SrCaNI (P-6m2) by GLLB-SC -> electron effective mass m* 0.31 m0
NaLi<sub>3</sub>Cl<sub>3</sub>Br (No. 221) by LDA (VWN) -> electron effective mass m* 0.40 m0
BeZnSi<sub>2</sub>Sb<sub>2</sub>P<sub>2</sub> (No. 5) by hybrid DFT (HSE06) -> electron effective mass m* 0.32 m0
AlSiO<sub>3</sub> (No. 162) by DFT (r2SCAN) -> electron effective mass m* 1.12 m0